Task: estimate the r2SCAN+U result for Mo2Mg4O9 [C2/c].
Answer: Pugh's ratio B/G 2.15, longitudinal wave speed c_L 7.48 km/s, S-wave velocity V_S 4.01 km/s, average sound velocity 4.48 km/s, Debye temperature 606 K and minimal lattice thermal conductivity (k_min) 1.8 W/(m·K)

Q: What does r2SCAN+rVV10 give for K2Ca2BiSb [P4mm]?
A: The in-plane (ab) electron effective mass is 0.31 m_e and the m_e* along c is 0.43 m_e.

Q: What does r²SCAN give for Cu4U2As5 [I4/mmm]?
A: The largest local spin moment inside an integration sphere is 2.26 Bohr magnetons.

Q: What does r2SCAN+U give for CdCoPu2O8 [Cmmm]?
A: The formation energy per atom is -2.15 eV atom⁻¹.

Task: estimate the r2SCAN+rVV10 result for vacancy-ordered double perovskite PtCs2I6.
Answer: Cs-site V_zz 0.00 ×10²¹ V/m², Pt-site V_zz 0.00 ×10²¹ V/m², I-site V_zz 82.0 ×10²¹ V/m², η of the EFG at I 0.00, I quadrupolar coupling constant C_Q (absolute value) 1365 MHz and highest NQR transition frequency for I 409 MHz

Q: What does r2SCAN+U give for AlFeSr2O6 [P4/mmm]?
A: The R at λ = 450 nm is 31 %, the R at λ = 550 nm is 23 %, the R at λ = 633 nm is 17 % and the R at λ = 650 nm is 17 %.

Task: estimate the r²SCAN result for AlGaCa2O5 [Ima2].
Answer: Ga 4s electron count per atom (filled states) 0.5, Ga 4s-band center vs. VBM (occupied states) -6.16 eV, Ga 4p electron count per atom (filled states) 0.8, Ga 4p-band center vs. VBM (occupied states) -3.85 eV, Al 3p electron count per atom (filled states) 0.7 and Al 3p-band center vs. VBM (occupied states) -4.04 eV

Task: estimate the r²SCAN result for Pt2Mg2Ca [I4/mmm].
Answer: mean ε2 over 800–2500 nm (interband only, no Drude term) 17

Task: estimate the r²SCAN result for MgSr12Ba3 [P4/mmm].
Answer: magnetic moment per atom 0.03 Bohr magnetons per atom

Q: What does r2SCAN+U give for Fe7H4P6O24 [P-1]?
A: The calculated minimum direct band gap is 2.87 eV.

Q: What does r²SCAN give for PdSr4 [Pm-3m]?
A: The Drude plasma energy ħΩ_p is 2.96 eV, the Fermi-surface rms average of v_F is 4.54 ×10⁵ m/s and the interconnect figure of merit ρλ is 27.8 ×10⁻¹⁶ Ω m².

Q: What does r²SCAN give for AlEu2H7 [C2/c]?
A: The electron effective mass m* is 1.20 m_e.

Q: What does r²SCAN give for Pu2BaK3O9 [Cm]?
A: The magnetic moment per atom is 0.07 Bohr magnetons per atom.

Q: What does r²SCAN give for Cr4V3Nb [P4/mmm]?
A: The N_4d(E_F) of Nb in states/(eV·Nb atom) is 0.76, the N_3d(E_F) of V in states/(eV·V atom) is 0.93 and the N_3d(E_F) of Cr in states/(eV·Cr atom) is 0.68.

Q: What does r2SCAN+rVV10 give for C12H12Cl2N2O4S [P-1]?
A: The S-site V_zz is -1.79 ×10²¹ V/m², the η of the EFG at S is 0.74, the S quadrupolar coupling constant C_Q (absolute value) is 3.00 MHz and the highest NQR transition frequency for S is 1.63 MHz.

Q: What does r2SCAN+rVV10 give for C11H11Br2NO5 [P-1]?
A: The C 2p electron count per atom (filled states) is 2.5, the C 2p-band center vs. VBM (occupied states) is -5.82 eV, the H 1s electron count per atom (filled states) is 0.6, the H 1s-band center vs. VBM (occupied states) is -5.84 eV, the O 2p electron count per atom (filled states) is 4.3 and the O 2p-band center vs. VBM (occupied states) is -4.63 eV.

Q: What does r²SCAN give for GaNb4B2P [P-6m2]?
A: The R at λ = 450 nm is 49 %, the R at λ = 550 nm is 48 %, the R at λ = 633 nm is 49 % and the R at λ = 650 nm is 50 %.

Task: estimate the r²SCAN result for AlGaPt2La [I-4m2].
Answer: Drude plasma energy ħΩ_p 5.62 eV, Fermi-surface rms average of v_F 6.15 ×10⁵ m/s, interconnect figure of merit ρλ 10.1 ×10⁻¹⁶ Ω m², minimum plasma frequency 3.74 eV, largest intraband plasma frequency 6.36 eV and product of resistivity and electron mean free path along the most favourable axis 7.89 ×10⁻¹⁶ Ω m²

Task: estimate the r²SCAN result for SnInRh4Mg2 [P4/mmm].
Answer: Drude plasma energy ħΩ_p 4.45 eV, Fermi-surface rms average of v_F 7.89 ×10⁵ m/s, interconnect figure of merit ρλ 23.2 ×10⁻¹⁶ Ω m², minimum plasma frequency 4.43 eV, largest intraband plasma frequency 4.47 eV and product of resistivity and electron mean free path along the most favourable axis 23.2 ×10⁻¹⁶ Ω m²

Task: estimate the r²SCAN result for MnRu5 [P-62m].
Answer: (ρλ)_max (worst transport axis) 14.9 ×10⁻¹⁶ Ω m²

Q: What does r2SCAN+U give for Ba2PuTiO6 [Fm-3m]?
A: The unsigned on-site spin magnetic moment (Pu, w/ SOC) is 3.35 Bohr magnetons and the total spin magnetic moment with spin-orbit coupling is 3.84 μB per formula unit.

Task: estimate the r2SCAN+rVV10 result for In4GeSb2Te [I-42m].
Answer: K_0 46 GPa

Q: What does r2SCAN+rVV10 shifted to the HSE06 gap give for C6H8Cl4N4Pt [C2/c]?
A: The direct absorption edge (α = 1 μm⁻¹) is 3.47 eV, the calculated optical absorption onset relative to E_g is 0.23 eV, the direct absorption edge (α = 10 μm⁻¹) is 3.90 eV, the direct optical absorption coefficient α at λ = 589 nm is 0.00 per μm and the limiting efficiency of a 0.5-micrometre-thick solar cell based on the direct absorption spectrum is 1.5 %.

Q: What does HSE06 give for ScAcTeO6 [P312]?
A: The calculated E_g is 4.79 eV.